Simulation summary

* α-Al2O3 in R-3c, interstitial Ir, net spin 0 μB at charge +3 and 1 μB at charge +2, in a metastable form at charge +2: DD-r2SCAN (remark: the same atoms are lower as another defect; such values missed their lab check) emission FWHM at 0 K for electron capture in charge state +3 0.85 eV, 0 K emission peak width (FWHM) for capture of a VBM hole by the +2 charge state 0.83 eV
* baddeleyite-type HfO2, W_Hf, M_tot = 1 μ_B at q = +1, M_tot = 2 μ_B at q = 0: HISS (remark: such values missed their lab check) emission FWHM at 0 K for electron capture in charge state +1 0.59 eV
* diamond-cubic Ge, O_Ge, M_tot = 0 μ_B at q = 0, M_tot = 1 μ_B at q = -1: DD-r2SCAN (remark: it has rearranged away from the named sites; such values missed their lab check) emission FWHM at 0 K for electron capture in charge state 0 0.08 eV, 0 K emission peak width (FWHM) for capture of a VBM hole by the -1 charge state 0.07 eV
* beta-Si3N4 in P63/m, Sb on N's site, on the N site with 3 Si neighbours at a mean 1.74 Å, net spin 0 μB at charge -2 and 1 μB at charge -3: HSE06 hybrid DFT (remark: it has rearranged away from the named sites; one charge is never the lowest (negative U); such values missed their lab check) 0 K emission peak width (FWHM) for capture of a VBM hole by the -3 charge state 0.47 eV
* wurtzite GaN in P63mc, Ti on Ga's site, net spin 0 μB at charge +1 and 1 μB at charge 0: DD-r2SCAN (remark: such values missed their lab check) 0 K emission peak width (FWHM) for capture of a VBM hole by the 0 charge state 0.52 eV
* diamond cubic Si in Fd-3m, Au_Si-F_i complex, M_tot = 1 μ_B at q = +1, M_tot = 2 μ_B at q = 0: r2SCAN meta-GGA (remark: it has rearranged away from the named sites; the spin is unsure; such values missed their lab check) emission FWHM at 0 K for electron capture in charge state +1 0.06 eV, 0 K emission peak width (FWHM) for capture of a VBM hole by the 0 charge state 0.04 eV
* m-ZrO2, Os_Zr, M_tot = 2 μ_B at q = 0, M_tot = 1 μ_B at q = -1: r2SCAN meta-GGA (remark: the host also self-traps holes; such values missed their lab check) 0 K emission peak width (FWHM) for capture of a VBM hole by the -1 charge state 0.48 eV
* zinc-blende Si0.5Ge0.5, Hg_Si, alloy with ordered site occupancy, spin-only moment 2 μ_B at charge state 0, 1 μ_B at charge state -1: r2SCAN meta-GGA (remark: the spin is unsure; such values missed their lab check) 0 K emission peak width (FWHM) for capture of a VBM hole by the -1 charge state 0.06 eV
* β-Ga2O3 in C2/m, Li_Ga, 6-fold O-coordinated Ga site, mean distance 2.00 Å, total magnetic moment 1 μB for q = -1 and 0 μB for q = -2, metastable configuration for q = -1: HSE06 hybrid DFT (remark: such values missed their lab check) emission FWHM at 0 K for electron capture in charge state -1 0.62 eV
* 4H-SiC, Cl_C, C(h) site, total magnetization 0 μ_B (q = +1) and 1 μ_B (q = 0): DD-r2SCAN (remark: the spin is unsure; a lower electronic state was found; such values missed their lab check) 0 K emission peak width (FWHM) for capture of a VBM hole by the 0 charge state 0.47 eV
* cubic diamond (C), Ni_C, M_tot = 0 μ_B at q = +2, M_tot = 1 μ_B at q = +1: DD-r2SCAN (remark: such values missed their lab check) emission FWHM at 0 K for electron capture in charge state +2 0.23 eV
* c-In2O3, V_O-H_i complex, M_tot = 0 μ_B at q = +3, M_tot = 1 μ_B at q = +2: HISS (remark: one charge is never the lowest (negative U); the pair isn't bound at some charges; the host also self-traps holes; such values missed their lab check) 0 K emission peak width (FWHM) for capture of a VBM hole by the +2 charge state 0.43 eV